Simulation summary

We ran DFT (r2SCAN) on V_Ba^0 in BaPd3Ga2 intermetallic in P6/mmm, #191 (36-atom cell) and found that its density of states N(E) averaged over approximately EF ± 0.4 eV is 0.296 states/eV per atom.

When Cu_Co in cobalt aluminum silicide (CoAlSi) in P21/m, #11 (1 in 12) is calculated with SOGGA11, the density of states N(E) averaged over approximately EF ± 0.4 eV is 0.461 states/eV per atom.